DFT results

formula & symmetry & theory & remark & net magnetic moment μ [μB/atom] \\
\hline
Mg3 N4 Y2 & P6$_{3}$/mmc & r²SCAN & - & 0.0 \\
La2 Na1 S10 Ta3 Zr2 & Amm2 & r²SCAN & - & 0.0 \\
pyrochlore In$_{2}$Si$_{2}$O$_{7}$ & - & r²SCAN & - & 0.0 \\
Ba7 Bi1 Cu4 Ir4 O24 & Pc & r2SCAN+U & the magnetic order is undecided & 0.0 \\
Sb1 Th1 & Fm$\bar{3}$m & r2SCAN+rVV10 & - & 0.0 \\
AgV2O6 & P-1 & r2SCANh & - & 0.0 \\
LiPt4CuZnAl & P4/mmm & GGA-PBEsol & - & 0.0 \\
O4 Rb4 Ti1 & C2/c & HSE & - & 0.0 \\
La2 Si3 & Imm2 & r²SCAN & - & 0.0 \\
Al3 Bi3 Se13 W2 & P312 & HSE06+D3 & - & 0.0 \\
Al3 Cd1 Ga32 N36 & P3m1 & r²SCAN & the magnetic order is undecided & 0.0 \\
F10 Sr3 Zr1 & Cmcm & r²SCAN & - & 0.0 \\